{"formula": "HfZrTiS3Se3", "sg": "R3", "xc": "HSE06+D3", "median optical transition energy [eV]": 4.033, "mixing energy relative to Zr2TiS3Se3 and Hf2TiS3Se3 in the R3 structure [meV/atom]": 0.278}
{"formula": "GaZnPdRh", "sg": "#99", "case": "neutral Rh-on-Pd antisite defect (RhPd), supercell size: 32 atoms, reference: pure elements", "xc": "DFT-r2SCAN", "formation enthalpy [eV]": -0.22}
{"formula": "GaAg2BaGe", "sg": "#129", "case": "(100) surface, 4.5 Å slab", "xc": "r2SCAN+SOC", "remark": "doubtful: it includes the strain energy of another functional's geometry", "surface formation energy [J/m2]": 0.74}
{"formula": "Rh3Nb", "sg": "#221", "xc": "DFT (LDA)", "DOS within ~0.4 eV of EF [states/eV per atom]": 0.594}
{"formula": "Gd3Pd3CdSn2", "sg": "Amm2", "xc": "DFT-HSE06", "theoretical energy band gap [eV]": 0.00}
{"formula": "A15 Mo3Al", "sg": "Pm-3n", "case": "Pb substituting for Mo, 1 in 24", "xc": "optB88-vdW", "DOS within ~0.4 eV of EF [states/eV per atom]": 0.556}
{"formula": "Cu2CaAs2", "sg": "#129", "xc": "DFT-r2SCAN", "theoretical energy band gap [eV]": 0.00}
{"formula": "Sc2Ba2O5", "sg": "#55", "xc": "optB86b-vdW", "theoretical max. energy gap near EF [eV]": 2.739, "theoretical gap between the highest occupied and lowest unoccupied levels [eV]": 2.739}
{"formula": "Ti6Bi2N", "sg": "P-3m1", "case": "(0001) surface, 9.6 Å film", "xc": "vdW-DF2", "E_vac − EF [eV]": 4.20}
{"formula": "PdSbF6", "sg": "#225", "xc": "DFT-PBEsol", "incompressibility [GPa]": 67}
{"formula": "CaBe2Ge2-type Co2ThP2", "case": "(100) surface, 4.0 Å slab", "xc": "DFT-PBEsol", "theoretical energy band gap [eV]": 0.00}
{"formula": "Sr2PtZn", "sg": "Amm2", "xc": "PET-MAD-S 1.6 (machine-learned potential)", "incompressibility [GPa]": 42}